First-principles data

RPBE//r2SCAN+rVV10 predicts that the reaction Si2H5* → SiH2* + SiH3* (decomposition of an adsorbed fragment; the group's SiH3 moves to a surface Si atom that is three or more bonds from its site, and its Si atom bonds to a surface Si atom that is two bonds from its site) at the two atoms of one dimer (Si-Si2H5 and Si-H) on clean Si(001)-(2×1) apart from the reaction site (surface supercell of 2.36 nm²) (remark: not checked against measurements; a state with two lone dangling bonds may have a lower, spin-polarized form; other bonds change too) has a reaction energy of -0.35 eV.
PBE0-D3(BJ)//ωB97X-D3(BJ) gives gaseous Mo(EtCp)(CO) (name: carbonyl(ethylcyclopentadienyl)molybdenum) a vertical ionisation energy (VIE) of 6.44 eV and an adiabatic ionization potential of 6.22 eV.
r2SCAN with half a core hole gives an O atom (of a hydroxyl; neighbours Zn at 2.12 Å (which has 4 O), In at 2.25 Å (5 O), In at 2.40 Å (6 O); H at 0.970 Å; 0.97 Å from the defect) at interstitial H (charge +1; as a hydroxyl; nearest metals In at 2.8 Å, Zn at 2.9 Å, In at 3.0 Å, Zn at 3.0 Å and In at 3.1 Å) in amorphous InGaZnO4 of low density (5.24 g/cm³) (1 eV broadening, energy scale calibrated to ZnO's measured peak) (remark: not checked against measurements; a learned potential made the glass; includes a lasting rearrangement of the glass) a σ_peak (O K-edge absorption, 1st of 4 peaks) of 0.95 Mb, a cross section at the 2nd of 4 maxima in the O K-edge NEXAFS of 1.21 Mb, a σ_peak (O K-edge XAS, peak 3 of 4) of 0.62 Mb and an O K-edge absorption cross section at the 4th of 4 peaks of 0.51 Mb.
RPBE on r2SCAN geometries predicts that Al on Ta's site in Ta2N (space group P-31m) (remark: not checked against measurements) has a heat of solution of aluminum (references: bulk Al and bulk Ta) of 1.28 eV.
r²SCAN gives a symmetric Σ5 [001] tilt grain boundary on the (310) plane of CsCl-type NiAl containing Ru in place of Ni (1.29 solutes per nm² of boundary) a shortest Ru–Al interatomic distance of 2.57 Å, a shortest Ru–Ni interatomic distance of 2.92 Å and a change in grain boundary normal expansion with respect to the clean boundary of 0.03 Å.
HSE06 ΔSCF on r2SCAN geometries gives a Ga atom (neighbours O at 1.81, 1.88 and 1.96 Å; H at 1.57 Å; nearest metal Zn at 2.79 Å; 1.57 Å from the defect) at an O vacancy holding two H (charge 0; as two H on metals; the missing O was bonded to 1 In, 1 Ga and 2 Zn; nearest metals In at 1.9 Å, Zn at 2.4 Å, Zn at 2.4 Å, Ga at 2.7 Å and Zn at 3.4 Å) in amorphous In-Ga-Zn oxide (In:Ga:Zn = 1:1:2) (remark: not checked against measurements; a learned potential made the glass; includes a lasting rearrangement of the glass) a Ga 2p core-level shift (CLS) from the mean Ga binding energy in the pristine film of 0.04 eV.
one-shot HSE06 on r2SCAN+rVV10 orbitals and geometries predicts that a free-standing (100) film of 6 cation layers cut from polar orthorhombic (Pca21) ZrO2 (polar axis c, with 2 × (O added as a peroxide) on each face per 26 Å² cell) (remark: not checked against measurements; the k-mesh can miss a band edge) has a VBM depth below the mean vacuum level of the two faces of 8.80 eV, an E_ea averaged over the two sides of 4.09 eV and a theoretical band gap (counting any surface states) of 4.7 eV.
rev-vdW-DF2 gives the reaction Mo(N(CH3)2)(NH)* → Mo(NH)* + N(CH3)2* on Mo/N-terminated β-Mo2N(001) (remark: this method puts whole depositions too far uphill; the program warned about an electronic state) a ΔE_r (each adsorbed species calculated separately) of 1.16 eV.
ωB97M-V//ωB97X-D3(BJ) gives gaseous W(CO)3(PF3) (name: tricarbonyl(trifluorophosphine)tungsten) (remark: not checked against measurements) an electron affinity E(optimized neutral) − E(optimized anion) of 2.05 eV.
optB88-vdW//r2SCAN+rVV10 predicts that the reaction Hf(NMe2)4 → Hf(NMe2)3* + NMe2* (Hf(NMe2)4 = tetrakis(dimethylamido)hafnium) on bare (110) face of tungsten (supercell area of 1.13 nm²) (remark: r2SCAN+rVV10 missed its lab check on barriers; a higher saddle may lie on the way) has an E_a from the adsorbed state of 0.40 eV and an apparent activation energy relative to the separated reactants of -2.96 eV.
HISS + transition-state theory with r2SCAN prefactors predicts that interstitial hydrogen in amorphous gallium zinc oxide (Ga:Zn = 1:5) (sample #5, 150 atoms) (remark: a learned potential made the glass; the activation energy is too high, to judge by measurements) has a log10 diffusion coefficient (cm²/s) of the defect with charge +1 at T = 100 °C of -18.8, a log10 diffusion coefficient (cm²/s) of the defect with charge +1 at T = 200 °C of -14.8, a log10 diffusion coefficient (cm²/s) of the defect with charge +1 at T = 300 °C of -12.3 and a log10 diffusion coefficient (cm²/s) of the defect with charge +1 at T = 400 °C of -10.5.
rev-vdW-DF2//r2SCAN+rVV10 predicts that the CF3 adsorption complex on Si0.5Ge0.5(100)-(2x1) at an hydrogen coverage of one atom per dimer atom (0.82 intact molecules per nm²) (remark: not checked against measurements; one random arrangement of the alloy; at best metastable, as a reacted form is lower in r2SCAN+rVV10; a bond of the surface opens) has an adsorbate binding energy E_b (more negative = stronger binding) of -1.09 eV.
r2SCAN on r2SCAN+rVV10 geometries predicts that polar orthorhombic Pca2₁ HfO2 with an O vacancy at the 180° domain wall on (010) (with the tetragonal pattern reversed and the polar layers in register, which is locally Pbca, charge +2, defect at (0.25, 0.75, 0.25) of the non-polar parent's cell, 3-fold O site, one defect per 53 Å² of wall, wall moving with oxygen staying in its cation tetrahedron) (remark: not checked against measurements; the top may be too high, as the path runs back on itself; uncorrected for its images' field, which can attract the wall) has an easier-direction activation barrier for a domain-wall step across the defect of 0.632 eV, a ΔE‡ of the domain-wall step through the defect, harder direction of 0.711 eV, an overall energy barrier for the domain wall to pass the defect, easier direction of 2.162 eV and an overall energy barrier for the domain wall to pass the defect, harder direction of 2.162 eV.
scalar-relativistic r2SCAN predicts that an isolated neutral F–Au atom pair (unrestricted formalism, lowest electronic state obtained) has a N↑ − N↓ at 0.6 Å separation of 0.00, a N↑ − N↓ at 0.7 Å separation of 0.00, a N↑ − N↓ at 0.8 Å separation of 0.00, a N↑ − N↓ at 0.9 Å separation of 0.00, a N↑ − N↓ at 1 Å separation of 0.00 and a N↑ − N↓ at 1.1 Å separation of 0.00.
optB88-vdW//rev-vdW-DF2 predicts that Ru(EtCp)(dmpd) adsorbed on Ru(0001) precovered with 0.6 dmpd per nm² (1.59 nm² cell, dmpd: 2,4-dimethylpentadienyl) (remark: the same calculation in rev-vdW-DF2 missed its lab check on clean surfaces; it binds differently on the clean surface) has a change in adsorption energy relative to the clean surface (positive = weaker binding) of 0.16 eV.
r2SCAN ΔSCF on r2SCAN+rVV10 geometries gives an O atom (in C4H10AlO; bonded to C and Al, and to Ir of the surface) of reacted AlMe2(OiPr) (split into C4H10AlO (on Ir and O) and CH3 (on O)) on Ir(111) slab with a p(2×2) array of O adatoms in threefold fcc positions (¼ monolayer) (adsorbed at a surface density of 0.98 × 10¹⁴ per cm²) (remark: not checked against measurements; other products may be lower) a core-level O 1s binding-energy shift (relative to O bonded to C and Al in gaseous AlMe2(OiPr), after adding the adsorbate-free surface's work function) of -0.26 eV, an initial-state part of the O 1s shift (relative to O bonded to C and Al in gaseous AlMe2(OiPr), after adding the adsorbate-free surface's work function) of 2.45 eV and a final-state (screening) part of the O 1s shift (relative to O bonded to C and Al in gaseous AlMe2(OiPr), after adding the adsorbate-free surface's work function) of -2.71 eV.
harmonic transition-state theory on rev-vdW-DF2 predicts that the elementary step Si3H8(ads) + Br(ads) → SiH3SiH2SiH2(ads) + HBr(ads) on the Si-terminated (10-12) surface of TaSi2 (remark: this method missed its lab check on barriers) has a log10 of the site-normalized forward rate constant in s⁻¹ at unit coverages, 200 °C of -1.2, a log10 of the site-normalized forward rate constant in s⁻¹ at unit coverages, 300 °C of 1.5, a log10 of the site-normalized forward rate constant in s⁻¹ at unit coverages, 400 °C of 3.4 and a base-10 logarithm of the per-site reverse rate constant in s⁻¹ at 300 °C and unit coverages of 6.0.
ωB97M-V//ωB97X-D3(BJ) gives gaseous MoOBr3⁺ (cation of: tribromooxomolybdenum) a spin degeneracy of the electronic ground state of 1.
CCSD(T)//ωB97X-D3(BJ) gives the gas-phase dissociative ionization e⁻ + SiH2(NMe2) → SiH2⁺ + NMe2 + 2 e⁻ (remark: not checked against measurements) a reaction threshold energy from thermochemistry at 0 K of 12.08 eV.
r2SCAN+rVV10 predicts that SiHMe3 adsorbed on bare C54-TiSi2(001) (0.64 intact molecules per nm²) (remark: the thin slab distorts; the surface is metastable, as it has a lower form; at best metastable, as a reacted form is lower in r2SCAN+rVV10) has a shortest bond from adsorbate H to surface Ti of 1.93 Å, a largest Δd(Si-H) on adsorption of 0.018 Å and a largest Δd(Si-C) on adsorption of -0.011 Å.
rev-vdW-DF2//r2SCAN+rVV10 predicts that WCl6 on amorphous SiO2 with 4.1 OH/nm² (0.69 intact molecules per nm²) (remark: the same calculation in r2SCAN+rVV10 missed its lab check; one small patch, and a learned potential made the glass; the surface is metastable, as it has a lower form) has an adsorbate binding energy E_b (more negative = stronger binding) of -0.72 eV.
HSE06 on r2SCAN+rVV10 geometries predicts that a free-standing (110) film of 2 cation layers cut from α-PbO2-type (Pbcn) TiO2 (indexed on a 4.5 × 5.5 × 4.9 Å cell, bare) (remark: not checked against measurements) has a surface formation energy (mean of both faces) of 0.8 J m⁻² and a magnitude of the vacuum-level step across the film of 0.00 eV.
HSE06 on r2SCAN geometries gives an O atom (bonded to 3 In and 1 Zn; 3.74 Å from the defect) at an O vacancy holding one H (charge -1; as H on metal; the missing O was bonded to 4 In; nearest metals In at 1.9 Å, In at 2.0 Å, In at 2.3 Å, In at 2.3 Å and Ga at 3.5 Å) in amorphous In-Ga-Zn oxide (In:Ga:Zn = 3:1:2) (remark: such values missed their lab check; a learned potential made the glass; metals trap two of the electrons, and in HSE06 such forms are almost never as stable as charge +1) a nuclear quadrupole coupling constant C_Q of ¹⁷O of -1.69 MHz.
r2SCAN+rVV10 predicts that polar o-Hf0.5Zr0.5O2 with 6.25% of the cations replaced by La and 1.56% of the O sites left vacant as compensation ((001)-oriented film at 0% epitaxial strain, biaxial, one Hf15Zr15La2O63 special quasirandom structure, uniform switching through the t-phase) (remark: not checked against measurements; the tetragonal structure is distorted) has a ferroelectric switching barrier of 56.8 meV per formula unit, an energy difference between the reversed and initial states at fixed dopant positions of 42.7 meV per formula unit and a c-axis spontaneous polarization, half the polarization change on switching of 46.7 μC/cm2.
harmonic transition-state theory on optB88-vdW//rev-vdW-DF2 predicts that dissociation of adsorbed TaCl4 into TaCl3* and Cl* on Al-terminated Al3Ta(110) (remark: the same calculation in rev-vdW-DF2 missed its lab check on barriers; the program warned about an electronic state) has a log10 of the rate constant of the forward reaction in s⁻¹ at 200 °C of 7.6, a log10 of the rate constant of the forward reaction in s⁻¹ at 300 °C of 8.6 and a log10 of the rate constant of the forward reaction in s⁻¹ at 400 °C of 9.3.
a mean-field microkinetic model on optB88-vdW//rev-vdW-DF2 (worse than guessing on published processes) predicts that thermal atomic layer deposition of CoSi from CoCl2, followed by Si2Cl6 and then H2, on the mixed Co/Si-terminated CoSi(100) surface (doses: 10 Pa for 2 s then 100 Pa for 10 s then 100 Pa for 10 s, with 5 s purges) (remark: this model missed its lab check; growth from the precursor alone may be false; some by-products' volatility is assumed; the window has gaps; a dose's limit may be the assumed depth at some temperatures) has an ALD window lower temperature limit, 50–400 °C scan of 175 °C and an upper temperature limit of the ALD window (scanned from 50 to 400 °C) of 400 °C.
RPBE predicts that an isolated F adatom on Ti(0001) (remark: the same calculation in r2SCAN+rVV10 missed its lab check on barriers) has an E_a for hopping along the fast-diffusion direction of 0.339 eV.
rev-vdW-DF2 gives Ni(CH2CHCH)Cp adsorbed on Ni-terminated δ-Ni2Si(100) (axes b < a < c) a C-H bond length of the adsorbed species of 1.16 Å.
r2SCAN + T-matrix and Boltzmann transport gives an interstitial F atom (F_i) in 3C-silicon carbide (space group F-43m, #216) (q = +1, defect density 1×10²⁰ cm⁻³, without phonon-carrier scattering) (remark: this method missed its lab check on dopants that give free carriers; the defect's scattering is probably a little low; rough, as an atom is too loosely held to be harmonic) a mean defect scattering rate of 2 THz phonons of 0.24 ns⁻¹, a mean defect scattering rate of 3 THz phonons of 2.1 ns⁻¹, a mean defect scattering rate of 4 THz phonons of 2.5 ns⁻¹, a mean defect scattering rate of 6 THz phonons of 86 ns⁻¹, a mean defect scattering rate of 8 THz phonons of 55 ns⁻¹ and a mean defect scattering rate of 12 THz phonons of 54 ns⁻¹.
optB88-vdW//rev-vdW-DF2 predicts that the reaction Pt(PF3)4(g) + 2 SiH3Cl(g) → PtSi(s) + 4 PF3(g) + SiCl2(g) + 3 H2(g) (remark: this method missed its lab check, putting depositions too far uphill) has an electronic energy change of the reaction, ΔE of 1.58 eV, a ΔG_rxn (200 °C, each gas at 1 bar) of -2.19 eV, a ΔG_rxn (300 °C, each gas at 1 bar) of -2.89 eV and a ΔG_rxn (400 °C, each gas at 1 bar) of -3.58 eV.
B3LYP-D4/C-PCM predicts that the intermediate in the aqueous oxidation of the Ge-Ge bond of GeH(GeH3)F-GeH3 (a cluster model of germanium) by peracetic acid (3 further explicit waters, etchant at 1 mol/L, multistep oxidation; at this point: adduct) has a distance between the central Ge and the leaving Ge of 2.441 Å, a germanium–oxygen distance in the new bond of 2.197 Å and an angle θ between the newly formed bond and the bond to the leaving group (LG) of 85 deg.
r²SCAN predicts that interstitial H near Si3N4 on polar GaN faces (0.2 Å into the amorphous Si3N4 from interface 2, the N face, (000-1), of GaN against Si3N4, bonded to 1 N at charge +1, bonded to 1 N at charge -1, Fermi level at the VBM of GaN, against H2 molecules) (remark: one site in one model; the H stays a proton, with its electrons on the stack's own atoms; its depth differs with its charge; not checked against measurements) has a formation energy (q = -1) of 1.86 eV.